Computed values

| crystal | space group | case | observed | functional | theoretical E_gap [eV] |
|---|---|---|---|---|---|
| RuIn2 | Fddd | at 3 GPa | - | HSEsol | 0.00 |
| HfRhPdZn | I-4m2 | same cell size and shape as HfRhNiZn | - | HSE | 0.00 |
| La2IrRh | Fm-3m | - | - | rMS-RPBEl | 0.00 |
| GaNbO4 | F-43m | -0.75% uniaxial strain along [110] | - | WC | 5.06 |
| ZrSi3C4 | P-4m2 | - | - | M08-SO | 3.89 |
| Rb3TaTeSePo2 | Cm | - | - | HISS | 2.17 |
| TeS2 | R-3m | uniaxial strain ∥ [11-20]: +3.6% | - | HSEsol | 0.35 |
| CdZn3Se2Te2 | Cm | +3.6% biaxial strain in the (001) plane | - | GGA-PBEsol | 0.40 |
| ilmenite CdSnO3 | - | uniaxial strain ∥ [11-20]: -1.5% | unstrained CdSnO3 (ilmenite, R-3): band gap 3.07 eV | DD-r2SCANH | 3.77 |
| B3AlP2Sb2 | P3m1 | - | - | HISS | 0.89 |
| TiMoAgAl | Pmmm | - | - | optB88-vdW | 0.00 |
| SrScAgS3 | Cmcm | same cell size and shape as SrScAgSe3 | - | r2SCANh | 2.45 |
| MgPt4PdSb | P4/mmm | - | - | HSE | 0.00 |
| Zr3Ga | Pm-3m | - | - | MS2 | 0.00 |
| Sc2ZrN2 | Immm | - | - | HISS | 0.00 |
| Mg2SnSiN4 | I-42m | at 8 GPa | - | HSE | 2.98 |